Calculated properties

[EAM (force field)] CuPdAu10 (C2/m): energy of mixing from PdAu5 and CuAu5 in the Cmmm structure = 0.527 meV/atom